At the r2SCAN meta-GGA level, Sr2Mg3Ir2 in C2/m shows a field gradient Vzz (Sr) of -7.28 ×10²¹ V/m², a field gradient's asymmetry (Sr) of 0.63, a quadrupole coupling size (Sr) of 53.7 MHz and a highest NQR line (Sr) of 8.64 MHz.

According to r2SCAN meta-GGA, Ba2MnN3 in #64 has a mean Bader charge (Ba) of 1.41 e, a mean Bader charge (Mn) of 1.52 e and a mean Bader charge (N) of -1.44 e.